{"formula": "a-Ga-Zn-O (cation ratio Ga:Zn = 2:1)", "case": "O atom (bonded to 2 Ga and 1 Zn; 3.93 Å from the defect) at interstitial H (charge -1; as H on metal; nearest metals Zn at 1.6 Å, Ga at 1.8 Å, Ga at 2.9 Å, Zn at 3.1 Å and Zn at 3.2 Å)", "xc": "LAK on r²SCAN geometries", "remark": "such values missed their lab check; a learned potential made the glass; usually not the lowest form at this charge", "¹⁷O C_Q [MHz]": 5.27}
{"formula": "Ge(100)-(2×1):H,OH (one of each per dimer, OH at the same end of every dimer in a row)", "case": "those unreacted Ge-H bonds that were held in place (4 per cell) around the step O-H* + SiMe3(NMe2) → O-SiMe3* + HNMe2, cell covering 1.3 square nanometres", "xc": "finite-field PBEsol", "remark": "not checked against measurements; the product may have lower forms; each bond is taken as a local mode", "summed IR stretch intensity (after the step, E ⊥ surface) [km/mol]": 68}
{"formula": "amorphous oxide with a metal composition of In:Ga:Zn = 5:1:6", "case": "In atom (bonded to 6 O at 2.07 to 2.31 Å), pristine structure from quench run 6", "xc": "r2SCAN", "remark": "such values missed their lab check, which had only other elements; a learned potential made the glass", "¹¹⁵In quadrupolar coupling constant C_Q [MHz]": -202, "quadrupole asymmetry parameter η": 0.50}
{"formula": "Si(001)-(2×1) slab with the remaining surface sites passivated by hydrogen", "case": "band of the Ge-Si stretch of SiH3 bonded to Ge (one mode per cell) at the reacting site after the step SiH3Cl(g) → SiH3* + Cl* (at neighbouring atoms of two dimers in one row (bare Ge and bare Ge)), cell covering 2.4 square nanometres", "xc": "PBEsol", "remark": "not checked against measurements; the product may have lower forms", "IR intensity per cell from the dynamic dipole normal to the surface [km/mol]": 0.0}